Simulation summary

Task: estimate the DFT-PBEsol result for the (010) facet of zinc germanium nitride (ZnGeN2) (P21/c) (12.7 Å thin film).
Answer: electron affinity 4.43 eV

Q: What does PBE+D3(BJ) give for a 2D form of PtS4Sn (C2/m) (layer count 2)?
A: The electron affinity is 4.98 eV.

Q: What does DFT-PBEsol give for the (001) facet of lithium gallate (LiGaO2) (P41212) (4.8 Å thin film)?
A: The electron affinity is 3.54 eV.

Task: estimate the DFT-PBEsol result for a Cd3SeTe2(010) slab (Imm2) (20.2 Å thin film).
Answer: electron affinity 4.44 eV

Task: estimate the HSE06@PBE result for the (100) surface of Ga2AlPAs2 (I-4m2) (4.0 Å film).
Answer: electron affinity 3.41 eV

Task: estimate the DFT-PBEsol result for the (0001) facet of tin dioxide (SnO2) (P3121) (12.5 Å thin film).
Answer: electron affinity 5.76 eV
Measurements on SnO2 (P42/mnm) find an electron affinity of 4.8 eV.

Task: estimate the DFT (LDA) result for a 2D form of BiSbSe3 (R3m) (1 ML).
Answer: electron affinity 5.12 eV

Task: estimate the HSE06@PBE result for an α-quartz silica(0001) slab (7.3 Å thin film).
Answer: electron affinity 4.17 eV
When SiO2 (amorphous) is measured, the electron affinity is 0.9 eV (300 K, approximate).

Task: estimate the PBE+rVV10L result for a rutile germanium dioxide(001) slab (8.7 Å thin film).
Answer: electron affinity 6.41 eV

Q: What does DFT-PBE give for an Al4GeO8(001) slab (C2/m) (15.2 Å thin film)?
A: The electron affinity is 4.69 eV.

Task: estimate the DFT-PBEsol result for the (11-20) surface of Pb2SSe (R-3m) (8.5 Å film).
Answer: electron affinity 3.53 eV

Q: What does r2SCAN+D3(BJ) give for V_Ge^0 (site 1 of 2) in a sheet of AsGeSe (cell size N_atoms = 24)?
A: The electron affinity is 4.34 eV.

Q: What does HSE06@PBE give for a 2D form of zirconium diselenide (ZrSe2)?
A: The electron affinity is 4.69 eV.

Q: What does DFT-PBEsol give for an InN3ScY(010) slab (Imm2) (4.7 Å thin film)?
A: The electron affinity is 2.44 eV.

Q: What does DFT-PBE give for the (100) facet of titanium orthosilicate (TiSiO4) (Pmn21) (8.5 Å thin film)?
A: The electron affinity is 4.02 eV.

Q: What does PBE0@PBE give for a 2D form of ordered Al0.5Ga0.5Cl3?
A: The electron affinity is 3.05 eV.